We ran r2SCAN+rVV10 on Ru(NH$_3$)$_2$(NO)Cl$_3$ (P2$_1$/c) and found that its electron mass (at 2° from a) is 6.4 m_e, its electron mass (along b) is 7.0 m_e and its electron mass (at 2° from the normal to the ab plane) is 15 m_e.
We ran r2SCAN+rVV10 on SrPdTe (I4$_1$md) and found that its electron mass (in the ab plane) is 0.65 m_e.
When KMnVS$_3$ (Cmcm) is calculated with DFT-r2SCAN, the electron mass (along c) is 0.47 m_e and the electron mass (along a) is 0.87 m_e.
We ran r2SCAN+U+rVV10 on Cr$_2$O$_5$ (P$\bar{1}$) and found that its electron mass (at 11° from [101]) is 4.2 m_e, its electron mass (at 25° from the normal to the bc plane) is 5.8 m_e and its electron mass (at 5° from the normal to the ac plane) is 13 m_e.
We ran DFT-r2SCAN on Mg2ScO2(PO4) (C2/c) and found that its electron mass (at 2° from c) is 12 m_e and its electron mass (along b) is 41 m_e.
We ran r2SCAN+U on Ni$_2$SiO$_4$ (Pnma) and found that its electron mass (along b) is 7.5 m_e, its electron mass (along c) is 12 m_e and its electron mass (along a) is 23 m_e.
We ran DFT-r2SCAN on TlLu(CO$_3$)$_2$ (C2/c) and found that its electron mass (at 12° from the normal to the ab plane) is 1.1 m_e, its electron mass (along b) is 1.1 m_e and its electron mass (at 12° from a) is 1.6 m_e.
When Ca2RhVO6 (P21/c) is calculated with DFT-r2SCAN, the electron mass (along b) is 0.59 m_e, the electron mass (at 3° from a) is 0.61 m_e and the electron mass (at 3° from the normal to the ab plane) is 0.73 m_e.
When C$_{18}$H$_{26}$CuN$_4$O$_8$S$_2$ (P$\bar{1}$) is calculated with r2SCAN+rVV10, the electron mass (along b) is 14 m_e.
When Na2Ni(CN)4·3H2O (P-1) is calculated with r2SCAN+rVV10, the electron mass (along a) is 0.54 m_e and the electron mass (normal to the ac plane) is 6.6 m_e.
When SbNSe (P2$_1$/c) is calculated with r2SCAN+rVV10, the electron mass (along b) is 0.32 m_e, the electron mass (at 4° from c) is 1.8 m_e and the electron mass (at 4° from the normal to the bc plane) is 16 m_e.
When Na2Si2O5 (Pbcn) is calculated with DFT-r2SCAN, the electron mass (along a) is 0.51 m_e, the electron mass (along c) is 0.51 m_e and the electron mass (along b) is 0.52 m_e.
We ran DFT-r2SCAN on Sc$_6$PoO$_{12}$ (R$\bar{3}$) and found that its electron mass (in the ab plane) is 4.0 m_e and its electron mass (along c) is 8.0 m_e.
We ran r2SCAN+rVV10 on Tl2Ac2US6 (#12) and found that its electron mass (along b) is 12 m_e, its electron mass (at 19° from a) is 13 m_e and its electron mass (at 19° from the normal to the ab plane) is 18 m_e.
When conichalcite (CaCu(AsO$_4$)(OH)) is calculated with DFT-r2SCAN, the electron mass (along c) is 4.9 m_e, the electron mass (along b) is 7.5 m_e and the electron mass (along a) is 7.8 m_e.
We ran r2SCAN+rVV10 on C3H5LiO4 (P21/c) and found that its electron mass (at 7° from a) is 4.5 m_e, its electron mass (at 7° from the normal to the ab plane) is 9.4 m_e and its electron mass (along b) is 19 m_e.
When Sr$_3$Ti$_2$O$_5$F$_4$ (I4/mmm) is calculated with DFT-r2SCAN, the electron mass (in the ab plane) is 0.44 m_e.
When LaCdPO (R-3m) is calculated with DFT-r2SCAN, the electron mass (in the ab plane) is 0.94 m_e and the electron mass (along c) is 0.45 m_e.
We ran DFT-r2SCAN on BaSr$_2$RhO$_5$ (Immm) and found that its electron mass (along a) is 1.6 m_e, its electron mass (along b) is 6.7 m_e and its electron mass (along c) is 37 m_e.
When C$_{14}$H$_{11}$N$_3$O$_2$S (P$\bar{1}$) is calculated with r2SCAN+rVV10, the electron mass (along a) is 2.0 m_e.
We ran r2SCAN+rVV10 on LiPdCl$_4$ (P$\bar{1}$) and found that its electron mass (at 7° from [1−10]) is 1.7 m_e, its electron mass (at 25° from [110]) is 3.7 m_e and its electron mass (at 7° from the normal to the ab plane) is 18 m_e.
When Li$_3$MnRhO$_6$ (C2) is calculated with r2SCAN+U, the electron mass (at 2° from [10−1]) is 3.1 m_e, the electron mass (along b) is 11 m_e and the electron mass (along [101]) is 12 m_e.
When C$_6$H$_5$N$_2$Cl (P$\bar{1}$) is calculated with r2SCAN+rVV10, the electron mass (at 13° from a) is 8.6 m_e, the electron mass (at 13° from the normal to the ac plane) is 16 m_e and the electron mass (at 20° from the normal to the ab plane) is 34 m_e.
We ran DFT-r2SCAN on SrCa2TeO6 (R-3) and found that its electron mass (in the ab plane) is 0.54 m_e and its electron mass (along c) is 0.48 m_e.